First-principles data

| Compound | Space group | Theory | Computed energy gap [eV] |
|---|---|---|---|
| pyrochlore europium hafnate | - | r2SCAN meta-GGA | 0.39 |
| Cu(AsF6)2 | P-1 | HSE06 hybrid DFT | 4.86 |
| monoclinic CH6N2 | No. 14 | HSE06 hybrid DFT | 5.40 |
| orthorhombic B6 Cr2 La1 | No. 71 | r2SCAN meta-GGA | 0.00 |
| RbCdInI4 | P21/m | r²SCAN+rVV10 | 2.80 |
| tetragonal Co1 Ru2 Ta1 | No. 123 | HSE06 hybrid DFT | 0.00 |
| CaPbCu2F8 | I-4 | r²SCAN+U | 2.48 |
| tetragonal Ag1 Au1 Sc1 | No. 107 | r2SCAN meta-GGA | 0.00 |